Formula	Symmetry	Functional	Result
Cs2CeS2Cl2	I4/mmm	r²SCAN+rVV10 shifted to the HSE06 gap	long-wavelength refractive index 2.13; high-frequency dielectric constant 4.54; optical constant n at 589 nm 2.12; long-wavelength refractive-index anisotropy 0.442; Δn at 589 nm 0.324; direct absorption onset at α = 1 μm⁻¹ 1.50 eV
monoclinic CsZnTiCl6	C2, monoclinic	r²SCAN+U+rVV10 shifted to the HSE06 gap	long-wavelength refractive index 1.72; high-frequency dielectric constant 2.96; optical constant n at 589 nm 1.75; long-wavelength refractive-index anisotropy 0.018; Δn at 589 nm 0.025; Abbe number 27
cubic Cs3CeF6	Fm-3m, cubic	r²SCAN+U shifted to the HSE06 gap	long-wavelength refractive index 1.46; high-frequency dielectric constant 2.13; optical constant n at 589 nm 1.47; Abbe number 71; direct absorption onset at α = 1 μm⁻¹ 5.06 eV; theoretical absorption onset relative to the band gap 2.07 eV
KPd2S3	R-3m	r²SCAN shifted to the HSE06 gap	long-wavelength refractive index 2.91; high-frequency dielectric constant 8.48; optical constant n at 589 nm 4.18; long-wavelength refractive-index anisotropy 0.656; Δn at 589 nm 1.925; direct absorption onset at α = 1 μm⁻¹ 1.84 eV
orthorhombic Cs2Ag2ZrSe4	C222, orthorhombic	r²SCAN+rVV10 shifted to the HSE06 gap	long-wavelength refractive index 2.30; high-frequency dielectric constant 5.27; optical constant n at 589 nm 2.45; long-wavelength refractive-index anisotropy 0.052; Δn at 589 nm 0.061; Abbe number 10
orthorhombic calcium niobium oxynitride (CaNbO2N)	Pmc2_1, orthorhombic	r²SCAN shifted to the HSE06 gap	long-wavelength refractive index 2.44; high-frequency dielectric constant 5.97; optical constant n at 589 nm 2.59; long-wavelength refractive-index anisotropy 0.332; Δn at 589 nm 0.448; Abbe number 12
monoclinic C8H5CoKO5	C2/c, monoclinic	r²SCAN+rVV10 shifted to the HSE06 gap	long-wavelength refractive index 1.72; high-frequency dielectric constant 2.96; optical constant n at 589 nm 1.76; long-wavelength refractive-index anisotropy 0.138; Δn at 589 nm 0.150; Abbe number 26
orthorhombic KNaMnO2	Cccm, orthorhombic	r²SCAN+U shifted to the HSE06 gap	long-wavelength refractive index 1.77; high-frequency dielectric constant 3.15; optical constant n at 589 nm 1.83; long-wavelength refractive-index anisotropy 0.020; Δn at 589 nm 0.030; direct absorption onset at α = 1 μm⁻¹ 2.77 eV